First-principles data

formula	symmetry	case	experiment	functional	theoretical smallest direct gap [eV]
γ-Ca2SiO4	-	-4.5% equibiaxial strain in (001)	-	GLLB-SC	8.492
rutile SnO2	P42/mnm	+1.5% uniaxial strain along [100]	unstrained SnO2 (tetragonal, P42/mnm): band gap 3.6 eV	DFT-r2SCAN	1.705
diamond cubic Si	Fd-3m	-	smallest direct gap 3.4 eV (300 K)	B3LYP	3.886
monoclinic Ga3Nb3N8	Pm	+2% biaxial (100) strain at constant perpendicular cell length	-	DFT-PBE	2.010